DFT results

the ordered Sc0.5Al0.5N (11-20) surface (P63mc) was studied in r²SCAN+rVV10, where its surface formation energy equals 2.1 J/m^2.